orthorhombic Sc2TiO5(001) (space group Cmcm, orthorhombic), 15.0 Å film; HSE06; avg. NN distance rNN: 1.942 Å; slab thickness between the outermost nuclei: 13.21 Å; shortest nearest-neighbor distance: 1.733 Å